{"compound": "InGaZnO4 (amorphous, low density, 5.53 g/cm³)", "system": "O atom (bonded to 2 In and 1 Zn; 3.71 Å from the defect) at interstitial H (charge -1; as H on metal; nearest metals Zn at 1.8 Å, In at 1.9 Å, Zn at 2.5 Å, Ga at 2.8 Å and In at 3.1 Å)", "method": "HSE06 on r2SCAN geometries", "remark": "such values missed their lab check; a learned potential made the glass; usually not the lowest form at this charge", "nuclear quadrupole coupling constant C_Q of ¹⁷O [MHz]": 4.14}